Calculated properties

Compound, Symmetry, Theory, ΔHf [eV atom⁻¹]
(H3O)Na2(HF)(HF2)2F, "C2/m, No. 12", r2SCAN+rVV10, -1.94
Lu2O(SeO3)2, P42/ncm, HSE06, -2.16